Computed values

- K2TiBr4Cl2 (I4/mmm): PBEsol (remark: without LO-TO splitting) highest Γ-point phonon frequency 353 1/cm
- LuH$_{2}$Br (R-3m, rhombohedral): HSE06+D3(BJ) (remark: without LO-TO splitting) highest Γ-point phonon frequency 1348 1/cm
- tetradymite (Bi$_{2}$Te$_{2}$S), -1% axial strain in the [11-20] direction: rVV10 (remark: without LO-TO splitting) highest Γ-point phonon frequency 185 1/cm
- LaCo2Sn2B (P4/mmm), on the lattice of LaCo2Ga2B: r²SCAN (remark: without LO-TO splitting) highest Γ-point phonon frequency 508 1/cm